Calculated properties

Crystal, Case, Theory, Remark, ΔH_r at 298 K [eV]
reaction 1/2 [NiCl2]2(g) + 2/3 SiH3CH3(g) → Ni(s) + 2/3 SiCl3CH3(g) + H2(g), -, ωB97M-V with measured sublimation enthalpies, this method missed its lab check, -2.36
the reaction Rh(EtCp)(CO)2(g) + 0.4565 (CH3)3CNH2(g) → Rh(s) + 1.196 cyclo[C(CHCH3)CHCHCHCH](g) + 2 HCHO(g) + 0.4565 HCN(g), -, CCSD(T) with measured sublimation enthalpies, -, 3.47
reaction Co(acac)2(g) + 1.269 Al(CH3)3(g) → Co(s) + 1.269 Al(acac)(CH3)2(g) + 0.6538 CHCCHCO(g) + 0.4038 CO2(g) + 1.904 CH4(g), acac: acetylacetonate, ωB97M(2) with measured sublimation enthalpies, the same calculation in ωB97M-V missed its lab check, -1.30
the reaction Mo(N(CH3)2)4(g) + 32/13 BH3(g) → Mo(s) + 32/13 BH2N(CH3)2(g) + 8/13 HN(CH3)2(g) + 6/13 N2(g) + 24/13 CH4(g), -, ωB97M-V with measured sublimation enthalpies, this method missed its lab check, -7.63